Formula, Space group, Case, Functional, Remark, Result
TiIrPt2, P4/mmm, "Au substituting for Pt, 1 in 16", TM, -, density of electronic states g(E) within roughly 0.4 eV on either side of the Fermi level 0.500 states/eV per atom
In1 Pd1 Pt1, C2/m, "neutral antisite platinum on the palladium sublattice, 36-atom cell", HSE12, -, density of electronic states g(E) within roughly 0.4 eV on either side of the Fermi level 0.234 states/eV per atom
Sb2CrS6, C2/m, -, rVV10, -, density of electronic states g(E) within roughly 0.2 eV on either side of the Fermi level 0.364 states/eV per atom; spin polarisation of the electronic states near the Fermi level -32.63 %; shear modulus (VRH average) 20.71 GPa; aggregate Young's modulus Y (VRH) 52.50 GPa; maximum atom-resolved spin moment 2.470 μB; Voigt-Reuss-Hill Poisson ratio ν_VRH 0.268
Co1 O6 Pt2, -, "thin (10-10)-oriented layer, about 13 Å thick (on the ordered crystal's own axes), with Se for the outermost O", DFT (PBEsol), -, calculated bandgap energy 0.0 eV
Al1 Ga3 In1 P5, Cm, -, DFT (PBEsol), -, harmonic mean of the directional hole effective masses 0.227 m0; mixing energy relative to In2Ga3P5 and Al2Ga3P5 in the Imm2 structure 1.570 meV per atom
Ag1 Pd1 Y2 (110), P4/mmm, 14.9 Å film, HSE06 hybrid DFT, -, E_vac − EF 3.2 eV
Ga2 Hf6 N1, Fm-3m, -, PET-OMat-S (machine-learned potential), -, compression modulus 132 GPa
As1 Ge1 W1 (010), C2/m, 9.8 Å film, DFT (PBEsol), -, E_vac − EF 4.8 eV
ScAu, -, "(110) film, about 14 Å thick, with Ti for the outermost Sc", DFT (PBEsol), -, magnetic moment per atom 0.3 μB per atom
Ge1 In1 S3, -, "tellurium substituting for sulfur in a sheet, 4.17% Te", HISS, -, calculated maximum bandgap in the neighbourhood of the Fermi energy 3.014 eV; calculated occupied-unoccupied gap 3.014 eV
C5 Nb1 Si4, I-4m2, "neutral antisite silicon on the niobium sublattice, 50-atom cell", r²SCAN+rVV10, "doubtful: the cells may differ in a second way, such as a distortion that only some of them made, so their differences needn't come from the stated change", density of electronic states g(E) within roughly 0.4 eV on either side of the Fermi level 0.137 states/eV per atom
W3GeSi5, I4mm, -, PET-MAD-S 1.6 (machine-learned potential), -, shear modulus (VRH average) 170.5 GPa; aggregate Young's modulus Y (VRH) 396.7 GPa; elastic modulus C11 366.0 GPa; elastic modulus C12 112.2 GPa; elastic modulus C13 87.76 GPa; elastic modulus C33 467.0 GPa
SrGeOSe2, P212121, "(100) surface, 9.3 Å film", HISS, -, IP 6.3 eV
Y6ZnTe2, P-62m, "Se substituting for Te, 1 in 6", r²SCAN+SOC, -, density of electronic states g(E) within roughly 0.4 eV on either side of the Fermi level 1.166 states/eV per atom
B2 Co1 La1 Ru1 (100), I-4m2, 11.3 Å film, HSE06 hybrid DFT, -, E_vac − EF 4.0 eV
B2 Ba2 Ca1 Pt7, C2/m, -, BEEF-vdW, -, density of electronic states g(E) within roughly 0.4 eV on either side of the Fermi level 0.244 states/eV per atom
Mg2TeO5, C2/c, "neutral Te vacancy, 48-atom cell, from the pure elements", r2SCAN meta-GGA, -, formation energy 13.0 eV
Ba1 In3 Sr2, -, "thin (101)-oriented layer, about 8 Å thick ({310} on the underlying cubic axes), with Al for the outermost In", r2SCAN meta-GGA, -, density of electronic states g(E) within roughly 0.2 eV on either side of the Fermi level 0.586 states/eV per atom
Cl3 K2 Rb1 (010), Immm, 12.7 Å film, PET-OMAD-S (machine-learned potential), -, surface energy γ 0.1 J/m^2
chalcopyrite magnesium silicon arsenide, I-42d, "antimony substituting for magnesium, 1 in 16", DFT (PBEsol), -, substitution energy 2.8 eV
Hg1 Mg2 Se5 Zn2, I-4m2, "phosphorus substituting for selenium (next to 4 Mg), 1 in 25", DFT (PBEsol), -, substitution energy 2.8 eV
Sc3InAl4N8, Cm, "neutral In-on-Sc antisite (site 3 of 3), 32-atom cell, from the pure elements", r²SCAN+rVV10, doubtful: it includes the strain energy of another functional's geometry, formation energy 4.9 eV
V1 W1, -, "thin (001)-oriented layer, about 9 Å thick ({110} on the underlying cubic axes)", WC, -, density of electronic states g(E) within roughly 0.2 eV on either side of the Fermi level 0.907 states/eV per atom
Rh1 Ru1 Zr4 (101), P4/mmm, 15.6 Å film, optB88-vdW, -, E_vac − EF 3.3 eV